Simulation summary

| Crystal | Space group | Case | Functional | Remark | Result |
|---|---|---|---|---|---|
| monoclinic Ni7Pt5 | C2/m | substitutional palladium on the nickel site (site 2 of 3), substitution level 1/21 | PBEsol | - | substitutional energy 0.07 eV |
| Ga2AlN2P | Imm2 | (100) surface, 8.5 Å film | GAM | doubtful: it includes the strain energy of another functional's geometry | surface energy σ 0.83 J/m² |
| SiGe | Pmma | (001) surface, 16.6 Å film, hydrogen-capped | r2SCAN | - | ionization potential 4.68 eV |
| orthorhombic Mg5Sb | Cmmm | (1 0 0) slab, 11.1 Å thick | r2SCAN | - | average nearest-neighbor distance ⟨d_NN⟩ 3.123 angstrom; slab thickness between the outermost nuclei 9.251 angstrom; minimum distance between any two atoms 3.067 angstrom |